Computed values

At the PET-OMAD-S (machine-learned potential) level, ordered Mo₀.₅W₀.₅O₂ (Cmmm) shows a cell volume per atom of 10.9 Å3/atom.